Computed values

crystal & case & method & remark & result \\
\hline
gas-phase dissociative ionization e⁻ + AlH2Et → AlH2 + C2H5⁺ + 2 e⁻ & - & ωB97M-V//ωB97X-D3(BJ) & not checked against measurements & thermochemical threshold energy at 0 K 11.32 eV \\
single Ag adatom on 1L-WS$_{2}$ & adsorption only, no surface reaction & HSE06+D3(BJ)//r²SCAN+rVV10 & the same calculation in r2SCAN+rVV10 missed its lab check & binding energy against the free atom (positive if bound) 0.71 eV \\
(101)-oriented alpha-cristobalite SiO$_{2}$ with 4.9 Q3 Si-OH surface sites per nm² & band of the O-H stretch of hydrogen-bonded OH bonded to Si (the higher in wavenumber of 2 such; one mode per cell) at the reacting site after the step O-H* + SiPh(OMe)3 → O-SiPh(OMe)2* + MeOH, supercell cross-section 1.6 nm² & rev-vdW-DF2 & not checked against measurements; the product may have lower forms & infrared intensity (per cell, field normal to the surface) 150 km/mol \\
elementary step CH$_{3}$CH$_{2}$CH$_{2}$CH$_{2}$* + * → CH$_{3}$CH$_{2}$CHCH$_{2}$* + H* on Ir(211) & - & r²SCAN+rVV10//rev-vdW-DF2 & not checked against measurements & reaction energy (each species adsorbed separately) -0.88 eV \\
antiparallel bilayer of GaSe-type AlS on H-MoTe2 midway between AbA BaaB and AbA CbbC stacking & stacking written from the bottom layer up, anion sites capitalized, lattice mismatch fully accommodated by strain & optB86b-vdW & not checked against measurements; sensitive to the choice of valence shells & energy relative to AbA BaaB stacking 19.07 meV per unit cell; interlayer spacing between the facing atomic planes 3.482 Å \\
bixbyite In$_{2}$O$_{3}$ & Sn dopant on an In site, minimum-energy configuration at every charge state & r2SCAN meta-GGA & not checked against measurements & relaxation volume (charge +1, Fermi level at the valence band top) -1.7 Å³; relaxation volume (charge +1, Fermi level at the conduction band bottom) 3.7 Å³; slope of the formation energy with tensile biaxial strain in the (001) plane (charge +1, Fermi level at the valence band top) 18 meV/%; slope of the formation energy with tensile strain under uniaxial stress along [110] (charge +1, Fermi level at the valence band top, minimum over orientations) -2 meV/%; slope of the formation energy with tensile strain under uniaxial stress along [110] (charge +1, Fermi level at the valence band top, maximum over orientations) 14 meV/% \\
F loss from SiF$_{2}$Cl⁺ to give SiFCl⁺ in the gas phase & - & ωB97M-V//ωB97X-D3(BJ) & not checked against measurements & dissociation energy at 0 K 6.07 eV \\
tetragonal (P42/nmc) ZrO$_{2}$:Al with Al at a cation-site fraction of 6.25% and compensating V_O at an O-site fraction of 1.56% & ε$_{xx}$ = ε$_{yy}$ = -2% referred to the polar phase's (111) plane, this phase's own lowest-energy orientation, one SQS realization, Zr$_{30}$Al$_{2}$O$_{63}$ & DFT-LDA & the same calculation in r2SCAN+rVV10 missed its lab check & energy relative to the antipolar Pbca film -33.0 meV per formula unit \\
hydroxylated m-ZrO$_{2}$($\bar{1}$11), bridging OH coverage 4.5 nm⁻² & reaction O-H* + MoO2Cl2 → O-MoO2Cl* + HCl at a full inhibitor layer of ethanol (bound by EtOH + OH* → C2H5O* + H2O; 4.5 per nm²), less one molecule per cell,, 1.33 nm² surface unit cell, gas-phase pressure of 10 Pa & transition-state theory on r²SCAN+rVV10 & not checked against measurements; a higher saddle may lie on the way; an unconfirmed saddle; with estimated vibrations & Arrhenius activation energy of the reaction from the adsorbed state (400 °C) 0.35 eV; log10 of the prefactor of the reaction from the adsorbed state in s⁻¹ (400 °C) 13.2; log10 of the rate constant of the reaction from the adsorbed state in s⁻¹ (400 °C) 10.6; log10 of the reaction probability per collision (400 °C) 0.0 \\
monoclinic HfO$_{2}$($\bar{1}$11) fluorinated to 18.3 F atoms/nm² & N atom (bonded to 2 C and Hf, and to Hf of the surface; N-C 1.47 to 1.48 Å, N-Hf 2.30 Å, N-surface Hf 2.45 Å) of intact adsorbed Hf(NMe2)4, adsorbate coverage of 0.76 per nm² & r²SCAN on r²SCAN+rVV10 geometries & the surface is metastable, as it has a lower form; a bond of the surface opens & Bader charge of N (ground state) -1.27 e; Bader charge of N (with the core hole, counting its charge) -1.20 e; adsorbate's gain of Bader electrons with the core hole (which overstates the charge transfer) 0.21 \\
a Ga dangling bond (backed by three N) near the interface of Si3N4 on the polar faces of GaN & 0.6 Å into the GaN from interface 1, the Ga face, (0001), of GaN against Si3N4, total charge 0, reaction: Ga-H + H′2 → Ga-H′ + HH′ & RPBE & one path at one site in one model; the H2 is bound to the site; the end is hardly a minimum; not checked against measurements & reverse barrier 0.00 eV; reaction energy (final less initial state) 0.78 eV \\
the gas-phase dissociation BCl3(NHMe2)⁻ (in loosely held pieces) → BCl3⁻ + HNMe2 & - & ωB97M-V//ωB97X-D3(BJ) & not checked against measurements; the ion is at best metastable; a dipole-bound anion wouldn't show in this basis & dissociation energy at 0 K 0.33 eV \\